## InNi3 in Pm-3m, No. 221, spin-unpolarized
TM results
density of states within about 0.4 eV of the Fermi level: 1.251 states/eV per atom

## ordered PbS0.25Se0.25Te0.5 in P4mm, No. 99
LAK results
remark: doubtful: it includes the strain energy of another functional's geometry
energy relative to the P4/mmm order: -20.74 meV/atom

## Cu4W3NbTi4 in P-1, No. 2, at 10 GPa
PBEsol results
volume: 14 Å³/atom

## PbTe in Fm-3m, on the lattice of InTe
LDA results
shear modulus (Hill average): 38.94 GPa
Young's modulus (Hill average): 101.8 GPa
elastic constant C11: 245.1 GPa
elastic constant C12: 9.03 GPa
elastic constant C44: 14.32 GPa
Poisson's ratio (Hill average): 0.307
measured: unstrained PbTe (Fm-3m): shear modulus 21.1 GPa (300 K, from measured sound speeds, ultrasonic pulse-echo), Young's modulus 56.9 GPa, Poisson's ratio 0.26; unstrained PbTe (NaCl structure, Fm-3m): C11 108 GPa (single crystal, 298 K, ultrasonic); unstrained PbTe (altaite, Fm-3m): C12 7.64 GPa (298 K); unstrained PbTe (rock salt, Fm-3m): C44 13 GPa (300 K)

## ordered Cd2Sn0.5Si0.5O4 in P2/m, No. 10, at 4.5 GPa
optB88-vdW results
hole mass (harmonic mean over directions): 4.870 m_e

## LiYBaS3 in P21/m, No. 11
MACE-MPA-0 (machine-learned potential) results
shear modulus (Hill average): 26.95 GPa
Young's modulus (Hill average): 67.68 GPa
Poisson's ratio (Hill average): 0.256
longitudinal speed of sound in a polycrystal: 4.762 km/s
transverse speed of sound in a polycrystal: 2.727 km/s
elastic Debye temperature: 307.9 K

## Fe2CrCSn in P4/mmm, No. 123
rVV10 results
remark: doubtful
shear modulus (Hill average): 91.29 GPa
Young's modulus (Hill average): 233.9 GPa
elastic constant C11: 319.1 GPa
elastic constant C12: 86.43 GPa
elastic constant C13: 100.4 GPa
elastic constant C33: 404.1 GPa

## HfAl2BaO6 in P4/mmm, No. 123
mBJ results
mean electron effective mass: 0.69 m_e

## MoW3Te8 in Cc
r2SCAN+D3(BJ) results
density: 8.867 g/cm³
mean distance to the nearest neighbour: 2.739 Å
lattice constant a: 6.999 Å
lattice constant b: 12.56 Å
lattice constant c: 14.64 Å
β of the conventional cell: 103.8 °

## LuCu6O8 in Fm-3m
SevenNet-l3i5 (machine-learned potential) results
longitudinal speed of sound in a polycrystal: 5.706 km/s
transverse speed of sound in a polycrystal: 2.454 km/s
elastic Debye temperature: 348.9 K

## CuK5O2Te in P4/mmm, No. 123
WC results
calculated smallest direct gap: 1.281 eV

## SbO2IF8 in P21/c, No. 14, at 6 GPa
rVV10 results
remark: without LO-TO splitting
highest zone-center phonon frequency: 764 cm-1

## MgSiSbAs in I212121, No. 24
PET-MAD-S 1.6 (machine-learned potential) results
shear modulus (Hill average): 26.17 GPa
Young's modulus (Hill average): 67.29 GPa
Poisson's ratio (Hill average): 0.286
longitudinal speed of sound in a polycrystal: 4.745 km/s
transverse speed of sound in a polycrystal: 2.598 km/s
elastic Debye temperature: 288.6 K

## SrYLuF8 in C2/m
PET-MAD-S 1.6 (machine-learned potential) results
bulk modulus: 91 GPa

## InCu3 in Fm-3m, No. 225
HISS results
volume: 14 Å³/atom

## Mn4WNb in P-3m1, No. 164
MACE-MPA-0 (machine-learned potential) results
volume: 13 Å³/atom

## Zn2Pb3S2Te3 in Imm2, No. 44
PBEsol results
remark: doubtful: the gap is so narrow that the bands may be crossed or inverted
calculated smallest direct gap: 0.485 eV

## Pb2ZnFeO6 in R3, No. 146, +3% uniaxial strain parallel to [0001]
r2SCAN results
density of states within about 0.2 eV of the Fermi level: 0.165 states/eV per atom
spin polarisation near the Fermi level: 14.45 %
largest spin moment on one atom: 2.357 μB
uniaxial stress, positive in tension: -1.071 GPa

## NaHCl2 in Pnnm, +1.5% uniaxial strain along [010]
SevenNet-l3i5 (machine-learned potential) results
volume: 22 Å³/atom

## NbTaO5 in Cm, No. 8, +4.5% shear deformation between [001] and [010]
HSE06 results
mean distance to the nearest neighbour: 1.855 Å
shortest distance from O to its first shell of neighbours: 1.822 Å
longest distance from O to its first shell of neighbours: 2.086 Å

## ZrV2WN2 in P21/m
r2SCAN+SOC results
remark: doubtful: it includes the strain energy of another functional's geometry
energy relative to the P4mm order: -92.76 meV/atom

## IrCoV2Si2 in P-4m2, No. 115, +2% uniaxial strain parallel to [110]
PET-MAD-S 1.6 (machine-learned potential) results
energy relative to the unstrained cell: 3.847 meV/atom
uniaxial stress, positive in tension: 4.178 GPa

## Sn2WTaS8 in P3m1, No. 156, at the lattice parameters of TaWV2S8
HSE06+D3(BJ) results
calculated band gap: 0.0 eV

## gallium niobate in C2/m, No. 12, under biaxial strain of +4.5% in the (001) plane, other dimensions fixed
PBEsol results
energy relative to the unstrained cell: 55.09 meV/atom
mean in-plane stress, positive in tension: 14.16 GPa